gas-phase reaction W(NtBu)2(OiPr)2 → W(NtBu)2(OH)(OiPr) + propene by PBE0-D3(BJ) => transition-state imaginary wavenumber (magnitude) 1466 cm-1, breaking C-H bond length in the transition state 1.262 Å, breaking O-C bond length in the transition state 2.176 Å, d(O-H) of the forming bond in the transition state 1.444 Å
gas-phase reaction As(vinyl)3 → AsH(vinyl)2 + C2H2 by PBE0-D3(BJ) => transition-state imaginary wavenumber (magnitude) 813 cm-1, breaking C-H bond length in the transition state 2.032 Å, breaking As-C bond length in the transition state 1.885 Å, d(As-H) of the forming bond in the transition state 1.563 Å
the gas-phase reaction TiCp2Me2 + HF → TiCpMe2F + CpH by PBE0-D3(BJ) => transition-state imaginary wavenumber (magnitude) 743 cm-1, breaking F-H bond length in the transition state 1.141 Å, breaking Ti-C bond length in the transition state 3.635 Å, d(C-H) of the forming bond in the transition state 1.431 Å, d(Ti-F) of the forming bond in the transition state 2.022 Å
gas-phase reaction Si2H6 + HF → SiH2(SiH3)F + H2 by PBE0-D3(BJ) => transition-state imaginary wavenumber (magnitude) 1114 cm-1, breaking F-H bond length in the transition state 1.232 Å, breaking Si-H bond length in the transition state 1.702 Å, interatomic distance of the forming hydrogen-hydrogen bond in the transition structure 0.953 Å, d(Si-F) of the forming bond in the transition state 1.973 Å